Simulation summary

r²SCAN run on KLaFe(CN)6 (space group P-31c, trigonal) finished: highest phonon frequency = 2163 cm-1, mean phonon frequency = 546 cm-1, Debye temperature of the mean phonon frequency = 1048 K, widest phonon gap = 1414 cm-1, zero point energy = 101.6 meV/atom, isochoric specific heat at 298 K = 0.668 J/(g K)
r²SCAN+rVV10 run on Ba3SiO (space group Imma, orthorhombic) (remark: has imaginary modes; may be too low, without LO-TO splitting) finished: highest phonon frequency = 323 cm-1
r²SCAN run on IrGeP (space group Pmn2_1, orthorhombic) (remark: may be too low, without LO-TO splitting) finished: highest phonon frequency = 457 cm-1
r²SCAN run on MgCd2S3 (space group Imm2, orthorhombic) finished: highest phonon frequency = 376 cm-1, highest longitudinal phonon frequency at gamma = 376 cm-1, mean phonon frequency = 198 cm-1, Debye temperature of the mean phonon frequency = 381 K, widest phonon gap = 28 cm-1, zero point energy = 36.9 meV/atom
r²SCAN run on Cu2C2N3H2Br2 (space group C2/c, monoclinic) finished: highest phonon frequency = 3278 cm-1, mean phonon frequency = 714 cm-1, Debye temperature of the mean phonon frequency = 1369 K, widest phonon gap = 1734 cm-1, zero point energy = 132.7 meV/atom, isochoric specific heat at 298 K = 0.453 J/(g K)
r²SCAN run on La2CuP2O (space group C2/m, monoclinic) (remark: may be too low, without LO-TO splitting) finished: highest phonon frequency = 449 cm-1
r²SCAN+U run on KMnPO3F3 (space group P2_1/c, monoclinic) finished: highest phonon frequency = 1218 cm-1, highest longitudinal phonon frequency at gamma = 1207 cm-1, mean phonon frequency = 392 cm-1, Debye temperature of the mean phonon frequency = 751 K, widest phonon gap = 185 cm-1, zero point energy = 72.8 meV/atom
r²SCAN run on Nb21S8 (space group I4/m, tetragonal) finished: highest phonon frequency = 416 cm-1, mean phonon frequency = 211 cm-1, Debye temperature of the mean phonon frequency = 404 K, widest phonon gap = 28 cm-1, zero point energy = 39.2 meV/atom, isochoric specific heat at 298 K = 0.297 J/(g K)
r²SCAN+U run on NaVO2 (space group C2/m, monoclinic) finished: highest phonon frequency = 652 cm-1, highest longitudinal phonon frequency at gamma = 652 cm-1, mean phonon frequency = 345 cm-1, Debye temperature of the mean phonon frequency = 662 K, widest phonon gap = 0 cm-1, zero point energy = 64.2 meV/atom
r²SCAN run on Dy3WO6(BO3) (space group P6_3, hexagonal) finished: highest phonon frequency = 1384 cm-1, highest longitudinal phonon frequency at gamma = 1384 cm-1, mean phonon frequency = 412 cm-1, Debye temperature of the mean phonon frequency = 790 K, widest phonon gap = 325 cm-1, zero point energy = 76.6 meV/atom
r²SCAN run on Ta3B4 (space group Immm, orthorhombic) finished: highest phonon frequency = 780 cm-1, mean phonon frequency = 416 cm-1, Debye temperature of the mean phonon frequency = 798 K, widest phonon gap = 239 cm-1, zero point energy = 77.3 meV/atom, isochoric specific heat at 298 K = 0.209 J/(g K)
r²SCAN run on CdZn4Se5 (space group I-4m2, tetragonal) finished: highest phonon frequency = 241 cm-1, highest longitudinal phonon frequency at gamma = 241 cm-1, mean phonon frequency = 146 cm-1, Debye temperature of the mean phonon frequency = 281 K, widest phonon gap = 0 cm-1, zero point energy = 27.2 meV/atom
r²SCAN+U+rVV10 run on Cs3MnCl5 (space group I4/mcm, tetragonal) finished: highest phonon frequency = 323 cm-1, highest longitudinal phonon frequency at gamma = 323 cm-1, mean phonon frequency = 111 cm-1, Debye temperature of the mean phonon frequency = 212 K, widest phonon gap = 128 cm-1, zero point energy = 20.6 meV/atom
r²SCAN+rVV10 run on half-Heusler ThRhSb finished: highest phonon frequency = 168 cm-1, highest longitudinal phonon frequency at gamma = 162 cm-1, mean phonon frequency = 115 cm-1, Debye temperature of the mean phonon frequency = 220 K, widest phonon gap = 0 cm-1, zero point energy = 21.4 meV/atom
r²SCAN run on CaZnOS (space group Cmc2_1, orthorhombic) finished: highest phonon frequency = 613 cm-1, highest longitudinal phonon frequency at gamma = 613 cm-1, mean phonon frequency = 254 cm-1, Debye temperature of the mean phonon frequency = 487 K, widest phonon gap = 68 cm-1, zero point energy = 47.2 meV/atom
r²SCAN run on Sr2Ru3O8 (space group C2/m, monoclinic) finished: highest phonon frequency = 652 cm-1, highest longitudinal phonon frequency at gamma = 652 cm-1, mean phonon frequency = 339 cm-1, Debye temperature of the mean phonon frequency = 651 K, widest phonon gap = 0 cm-1, zero point energy = 63.1 meV/atom